DFT results

- amorphous HfO2 surface bearing 6.7 OH groups per nm², reaction O-[C3H9Si]* + Hf(OiPr)4 → O-Hf(OiPr)3* + [C3H9Si]OiPr (Hf(OiPr)4 = tetraisopropoxohafnium) at a full inhibitor layer of (dimethylamino)trimethylsilane (bound by SiMe3(NMe2) + H* → SiC3H9* + C2H7N; 2.5 per nm²), simulation cell cross-section 1.19 nm²: r2SCAN+rVV10 (remark: one patch of a glass that a learned potential made) Bader charge of the reacting Si atom at the transition state 2.96 e, Bader charge of the reacting Hf atom at the transition state 2.68 e